Computed values

adsorbed CCHC on Rh(111) with preadsorbed O at 13.9 atoms/nm², slab area 1.01 × 10⁻¹⁴ cm² per cell | rev-vdW-DF2 (remark: this method missed its lab check on clean surfaces; the surface itself rearranges; the layer rearranges into a higher form than its reference, and a lower one may exist; an adsorbed state may be short-lived) | ΔE_f [CH4(g)/H2(g) reference]: 7.35 eV | adsorption energy difference from the bare surface (positive if weaker): 3.50 eV
SiHSiH adsorbed on Ru(10-11) | RPBE//rev-vdW-DF2 (remark: the same calculation in rev-vdW-DF2 missed its lab check; an adsorbate has partly split) | ΔE_f [SiH4(g)/H2(g) reference]: -3.91 eV
H adatom on Mo(321) precovered with 10.8 F atoms per nm², slab area 1.11 × 10⁻¹⁴ cm² per cell | RPBE//rev-vdW-DF2 (remark: the same calculation in rev-vdW-DF2 missed its lab check on clean surfaces) | formation energy E_f with respect to gaseous H2: -0.12 eV | adsorption energy difference from the bare surface (positive if weaker): 0.57 eV
SiCH3 adsorbed on Si-terminated NiSi2(111) | rev-vdW-DF2 (remark: this method missed its lab check) | formation energy (gas-phase references: CH4, SiH4, H2): 0.11 eV
BC/t-MoSi2(112) (Si-terminated) | RPBE//rev-vdW-DF2 (remark: the same calculation in rev-vdW-DF2 missed its lab check) | formation energy (gas-phase references: BH3, CH4, H2): 1.37 eV
H_i in a-In-Ga-Zn-O (In:Ga:Zn = 4:1:1), mean over sites, Fermi level at the conduction band minimum, against ½H2 | DD-PBE0 (remark: a learned potential made the glass; not checked against measurements) | formation energy in charge state +1: -0.63 eV | ΔE_f for q = -1, considering only hydridic H for q = -1: 0.97 eV
MeCp adsorbed on Si-terminated PtSi(011) (axes b < a < c) | optB88-vdW//rev-vdW-DF2 (remark: the same calculation in rev-vdW-DF2 missed its lab check) | ΔE_f [CH4(g)/H2(g) reference]: 5.12 eV
CH2NH2/W(110) | RPBE//rev-vdW-DF2 (remark: the same calculation in rev-vdW-DF2 missed its lab check) | formation energy (gas-phase references: CH4, NH3, H2): 0.68 eV
SiHOH on CsCl-structured RuSi(110), mixed Ru/Si termination | r2SCAN+rVV10//rev-vdW-DF2 (remark: the same calculation in rev-vdW-DF2 missed its lab check) | formation energy (gas-phase references: H2O, SiH4, H2): -1.87 eV
H_ad on the Al/Co-terminated (110) facet of CoAl | rev-vdW-DF2 (remark: this method missed its lab check) | formation energy E_f with respect to gaseous H2: -0.74 eV
interstitial F in amorphous In-Ga-Zn oxide (In:Ga:Zn = 2:1:1), at a site where it rests at charge -1 as a fluoride ion, with F bonded to In at 2.26 Å, In at 2.44 Å, In at 2.47 Å, Fermi level at the conduction band minimum, against ½F2 | HSE (remark: a learned potential made the glass; not checked against measurements; one site in one model) | formation energy in charge state -1: -2.84 eV
absorbed moisture (a single H2O, molecular or as two -OH groups) in amorphous indium-gallium-zinc oxide with a metal atom ratio of 1:1:4, at a site beside a void where it rests at charge 0 as two hydroxyls, with O bonded to Zn at 2.06 Å, Zn at 2.14 Å, In at 2.20 Å, and O bonded to Zn at 2.06 Å, In at 2.20 Å, Fermi level at the conduction band minimum, against water vapour | HSE06 (relaxed in HSE06) (remark: a learned potential made the glass; not checked against measurements, and a related check on crystals missed; without dispersion; one site in one model) | formation energy in charge state 0: -1.12 eV
N dopant at the O site of amorphous In-Ga-O with cation ratio In:Ga = 1:5, site: O, original coordination: 2 Ga (1.87, 1.94 Å) + 1 In (2.16 Å), Fermi level: CBM, reference states: ½N2 and ½O2 | HISS (remark: a learned potential made the glass; not checked against measurements, and a related check on crystals missed; a single hole may be bound too weakly; one site in one model) | formation energy in charge state 0: 4.58 eV
N on O's site in amorphous Ga-Zn oxide (Ga:Zn = 2:1), at an O site originally bonded to Ga at 1.84 Å, Ga at 1.88 Å, Zn at 1.96 Å, Fermi level at the conduction band minimum, against ½N2 and ½O2 | HSE06 (relaxed in HSE06) (remark: a learned potential made the glass; not checked against measurements, and a related check on crystals missed; one site in one model) | formation energy in charge state +1: 6.43 eV | formation energy in charge state 0: 4.86 eV | formation energy in charge state -1: 3.09 eV
Co(CO) on the Co/Si-terminated CoSi(100) surface at an initial Si adatom coverage of 12.8 nm⁻², slab area 1.17 × 10⁻¹⁴ cm² per cell | RPBE//rev-vdW-DF2 (remark: the same calculation in rev-vdW-DF2 missed its lab check on clean surfaces) | formation energy taking Co(s), CH4(g), H2O(g) and H2(g) as the reference states: 1.09 eV | adsorption energy difference from the bare surface (positive if weaker): -0.87 eV
O_i in a-In-Ga-Zn-O (In:Ga:Zn = 3:1:2), at a site where it rests at charge 0 as a peroxide ion, with O bonded to Ga at 1.86 Å, In at 2.27 Å, and O bonded to Zn at 2.02 Å, In at 2.32 Å, Fermi level at the conduction band minimum, against ½O2 | HSE (remark: a learned potential made the glass; not checked against measurements, and a related check on crystals missed; one site in one model) | formation energy in charge state 0: 0.72 eV | formation energy in charge state -2: -0.26 eV
interstitial oxygen in amorphous InGaZnO4, at a site where it rests at charge 0 as a peroxide ion, with O bonded to Ga at 1.96 Å, Zn at 2.07 Å, In at 2.38 Å, and O bonded to Ga at 2.05 Å, Ga at 2.12 Å, In at 2.38 Å, Fermi level at the conduction band minimum, against ½O2 | HSE (remark: a learned potential made the glass; not checked against measurements, and a related check on crystals missed; one site in one model) | formation energy in charge state 0: 0.78 eV
adsorbed CH3C(CH3)N on Al/Ni-terminated NiAl(110) | r2SCAN+rVV10//rev-vdW-DF2 (remark: the same calculation in rev-vdW-DF2 missed its lab check) | formation energy (gas-phase references: CH4, NH3, H2): 2.29 eV
HCO adsorbed on Si-terminated C54-TiSi2(111) | RPBE//rev-vdW-DF2 (remark: the same calculation in rev-vdW-DF2 missed its lab check; some starts fell apart, so it may be short-lived) | formation energy (gas-phase references: CH4, H2O, H2): 2.03 eV
Cl_i in a-In-Ga-Zn-O (In:Ga:Zn = 3:1:1), at a site where it rests at charge -1 as a chloride ion, with Cl bonded to In at 2.60 Å, In at 2.76 Å, In at 2.80 Å, In at 2.91 Å, Fermi level at the conduction band minimum, against ½Cl2 | r²SCAN (remark: a learned potential made the glass; not checked against measurements; one site in one model) | formation energy in charge state -1: -0.58 eV
O-site N dopant in amorphous InGaZnO (In/Ga/Zn = 1/4/1), averaged over sites, Fermi level at E_C, chemical potentials from ½N2 and ½O2 | HSE (remark: a learned potential made the glass; not checked against measurements, and a related check on crystals missed; a single hole may be bound too weakly) | formation energy in charge state 0: 4.64 eV
O-site F dopant in amorphous InGaZnO (In/Ga/Zn = 10/1/1), where the host O had bonds of 1.87 Å to Ga and 2.19 and 2.31 Å to In, Fermi level at the bottom of the conduction band, with respect to 1/2 F2 and 1/2 O2 | HISS (remark: a learned potential made the glass; not checked against measurements; one site in one model) | formation energy in charge state +1: -1.04 eV
molecule of N2 occupying an interstice in an amorphous oxide of Ga and Zn in the atomic ratio 1:2, void-adjacent site where it sits as molecular N2 in charge state 0, one N bonded to Zn at 2.50 Å and the other to no metal, E_F at the CBM, relative to N2 gas | DD-PBE0 (remark: a learned potential made the glass; not checked against measurements; without dispersion; one site in one model) | formation energy in charge state 0: 0.40 eV
AlH2Cp adsorbed on Al-terminated RuAl(100) | rev-vdW-DF2 (remark: this method missed its lab check) | formation energy (against AlH2Cp(g)): -2.49 eV | energy of formation from Al(s), CH4(g) and H2(g): 4.10 eV